Calculations on Ir8Ni (space group I4/mmm) (at 15 GPa) with OFR2 yield a DOS near EF (about ±0.2 eV) of 1.054 states/eV per atom.
With PBEsol, we obtain for orthorhombic Ni₆CoFe (space group Cmcm, #63) (-0.5% isotropic strain within the (010) plane) a DOS near EF (about ±0.4 eV) of 1.100 states/eV per atom, a spin polarisation near the Fermi level of -64.49 %, a maximum atom-resolved spin moment of 2.805 μB, a total energy per atom referenced to zero strain of 0.432 meV per atom and an average in-plane normal stress (+ tensile, − compressive) of -1.362 GPa.